crystal; system; functional; smallest-magnitude principal value of the ¹⁷O hyperfine tensor [MHz]; ¹⁷O principal hyperfine coupling constant (middle by magnitude) [MHz]; ¹⁷O HFC principal value A_ii (greatest in magnitude) [MHz]; core correction A_1c to the ¹⁷O Fermi-contact hyperfine coupling [MHz]
alpha-quartz SiO₂; Au substituting for Si (AuSi), charge 0, spin 1/2, about C1 symmetry, nucleus: O with 1 Si at 1.65 Å and 1 Au at 1.88 Å, with the most spin; DFT-HSE06; 42.9; 47.4; -130; 47.2